Computed values

We ran TPSSh on CrSeBr (C2/m) (at the lattice parameters of CrTeBr) and found that its calculated VBM–CBM gap is 1.63 eV.
When NbPdSi (Pnma) (+2% uniaxial strain along [100]) is calculated with HISS, the calculated VBM–CBM gap is 0.00 eV.
We ran HSE12s on TaAl2C2 (Imm2) and found that its calculated VBM–CBM gap is 0.00 eV.
We ran r²SCAN on Ti2HfSSe5 (P3m1) and found that its calculated VBM–CBM gap is 0.00 eV.
We ran DD-PBE0 on SnLa2SrO6 (R3) ((0001) biaxial strain, ε = +1%) and found that its calculated VBM–CBM gap is 5.54 eV.
When NbRh (P4/mmm) is calculated with LDA, the calculated VBM–CBM gap is 0.00 eV. Measurements on NbRh (P4/mmm) find a band gap of 0 eV (L1_0, a metal, no gap).
When Th2NAsO (Cm) is calculated with HSE, the calculated VBM–CBM gap is 1.37 eV.
When TiPt2Se5Te (P3m1) is calculated with r2SCAN+rVV10, the calculated VBM–CBM gap is 0.00 eV.